formula & system & functional & remark & ¹⁷O C_Q [MHz] \\
\hline
InGaZnO4 in the amorphous phase & O atom (bonded to 2 In and 2 Ga at 1.91 to 2.24 Å), defect-free, quenched sample 2 & LAK on r²SCAN geometries & such values missed their lab check; a learned potential made the glass & 1.95 \\